Simulation summary

SrLa$_{5}$Ag$_{6}$(100) slab in Cmmm, 8.0 Å thin film
functional: HSE12s
DOS within ~0.2 eV of E$_{F}$: 0.871 states/eV per atom

CaFeNiSi$_{2}$ in I$\bar{4}$m2
functional: PBEsol+SOC
DOS within ~0.2 eV of E$_{F}$: 0.519 states/eV per atom

AgInSn$_{2}$(110) slab in P4/mmm, 11.7 Å thin film
functional: r²SCAN
DOS within ~0.2 eV of E$_{F}$: 0.431 states/eV per atom

Hf$_{3}$NbCN$_{2}$ in I4mm
functional: r²SCAN
DOS within ~0.2 eV of E$_{F}$: 0.360 states/eV per atom

Pd$_{4}$Cu$_{5}$(110) slab in I4/mmm, 17.0 Å thin film
functional: r2SCAN+rVV10
DOS within ~0.2 eV of E$_{F}$: 0.491 states/eV per atom

In$_{2}$Te(0001) slab in P$\bar{3}$m1, 16.6 Å thin film
functional: r²SCAN
DOS within ~0.2 eV of E$_{F}$: 0.325 states/eV per atom

CaAu$_{2}$In in P6$_{3}$/mmc
functional: optB88-vdW
DOS within ~0.2 eV of E$_{F}$: 0.390 states/eV per atom

La$_{3}$CoGa$_{3}$Sn$_{2}$(10$\bar{1}$0) slab in P$\bar{6}$2m, 19.2 Å thin film
functional: r²SCAN
DOS within ~0.2 eV of E$_{F}$: 0.524 states/eV per atom

LiBa2RuO6 in Fm-3m
functional: r2SCAN+D3(BJ)-ATM
DOS within ~0.2 eV of E$_{F}$: 0.441 states/eV per atom
spin polarization around the Fermi energy: 90.08 %
largest local spin magnetic moment μ$_{spin}$: 0.603 μ_B

CaNi$_{2}$In$_{2}$(100) slab in I4/mmm, 8.6 Å thin film
functional: HISS
DOS within ~0.2 eV of E$_{F}$: 0.429 states/eV per atom

TiSi2-type titanium digermanide
functional: GGA-PBEsol
DOS within ~0.2 eV of E$_{F}$: 0.360 states/eV per atom

HfZrTaS$_{6}$ in Cm, 2D form, 1L nanosheet
functional: rev-vdW-DF2
DOS within ~0.2 eV of E$_{F}$: 0.329 states/eV per atom

ZrTi$_{3}$Nb$_{3}$, (001) slab, thickness t ≈ 15 Å (ordered-cell indices), Hf substitution at the outermost Zr sites
functional: HSE
DOS within ~0.2 eV of E$_{F}$: 1.038 states/eV per atom

Pt8Te in I4/mmm, (001) surface, 4.0 Å film
functional: r²SCAN
remark: doubtful
DOS within ~0.2 eV of E$_{F}$: 1.249 states/eV per atom

SrPd$_{5}$Bi$_{2}$ in Immm
functional: r2SCAN+SOC
DOS within ~0.2 eV of E$_{F}$: 0.465 states/eV per atom

LaGa$_{4}$Al(110) slab in Cmcm, 8.6 Å thin film
functional: GGA-PBEsol
remark: doubtful
DOS within ~0.2 eV of E$_{F}$: 0.320 states/eV per atom

MgRh$_{2}$, (10$\bar{1}$0) slab, approx. thickness 13 Å, In instead of the outermost Mg
functional: GGA-PBEsol
DOS within ~0.2 eV of E$_{F}$: 0.859 states/eV per atom

Cu$_{2}$Sn$_{3}$(0001) slab in R$\bar{3}$c, 10.5 Å thin film
functional: r²SCAN
DOS within ~0.2 eV of E$_{F}$: 0.467 states/eV per atom

Sr$_{2}$InSn(110) slab in Fm$\bar{3}$m, 5.6 Å thin film
functional: r²SCAN
remark: doubtful
DOS within ~0.2 eV of E$_{F}$: 0.667 states/eV per atom

BaScAu in P4/nmm, (100) surface, 7.2 Å film
functional: rev-vdW-DF2
DOS within ~0.2 eV of E$_{F}$: 1.694 states/eV per atom

Sc6Si2C in Fm-3m, (111) surface, 10.0 Å film
functional: GGA-PBEsol
DOS within ~0.2 eV of E$_{F}$: 1.131 states/eV per atom

HfTaCN(11$\bar{2}$0) slab in R$\bar{3}$m, 7.9 Å thin film
functional: r2SCAN+SOC
DOS within ~0.2 eV of E$_{F}$: 0.485 states/eV per atom

TaCu$_{2}$(11$\bar{2}$0) slab in P6/mmm, 8.4 Å thin film
functional: r²SCAN
DOS within ~0.2 eV of E$_{F}$: 0.816 states/eV per atom

SrZn2 in P63/mmc, (11-20) surface, 8.7 Å film
functional: r2SCAN+D3(BJ)
DOS within ~0.2 eV of E$_{F}$: 0.574 states/eV per atom